tetragonal CrRh2Pb intermetallic [I4/mmm, #139] was studied in MACE-MPA-0 (machine-learned potential), where its enthalpy of formation equals 0.05 eV atom⁻¹.
orthorhombic Cu5Ga intermetallic [Cmmm, #65] was studied in optB86b-vdW (remark: doubtful: it includes the strain energy of another functional's geometry), where its enthalpy of formation equals -0.06 eV atom⁻¹.
Cd4SSe2Te [R3m] was studied in vdW-DF-C09 (remark: doubtful: it includes the strain energy of another functional's geometry), where its enthalpy of formation equals -0.47 eV atom⁻¹.
orthorhombic ZnCu2GeS4 [Ama2, #40] was studied in HSE06 (remark: doubtful: it includes the strain energy of another functional's geometry), where its enthalpy of formation equals -0.43 eV atom⁻¹.
tetragonal Ba2Ni4Sn3Bi intermetallic [P-4m2, #115] was studied in PBEsol, where its enthalpy of formation equals -0.38 eV atom⁻¹.
monoclinic Re2W2S7Te [Pm, #6] was studied in r2SCAN+rVV10 (remark: doubtful: it includes the strain energy of another functional's geometry), where its enthalpy of formation equals -0.57 eV atom⁻¹.
Zr2SSe3 [Cm] was studied in LDA (remark: doubtful: it includes the strain energy of another functional's geometry), where its enthalpy of formation equals -1.22 eV atom⁻¹.
Within PBEsol, monoclinic calcium manganese fluoride CaMnF6 [C2/m, #12] is found to have an enthalpy of formation of -2.94 eV atom⁻¹.
Within r2SCAN, orthorhombic Ga2Rh2ZrHfMg2 [Fmm2, #42] is found to have an enthalpy of formation of -0.56 eV atom⁻¹.
Within MACE-MPA-0 (machine-learned potential), monoclinic SnAl2GeO7 [Cm, #8] is found to have an enthalpy of formation of -2.35 eV atom⁻¹.
C7H4Br2Se [P21/m] was studied in rVV10, where its enthalpy of formation equals 0.08 eV atom⁻¹.
Within LDA, VTi3S4Te4 [P3m1] (remark: doubtful: it includes the strain energy of another functional's geometry) is found to have an enthalpy of formation of -1.02 eV atom⁻¹.